Within DFT (LDA), an ultrathin sheet of gamma-GaSe in R3m, rhombohedral (2 layers thick) is found to have an electron affinity of 4.37 eV. In the lab, GaSe (phase not stated) shows an electron affinity of 3.35 eV.